First-principles data

Fe(OH)3 (ferric hydroxide) [No. 9] was studied in r²SCAN+U+rVV10, at 300 K with vibrations, where its V(300 K) from r2SCAN+U including phonons equals 7.56 Å^3/atom.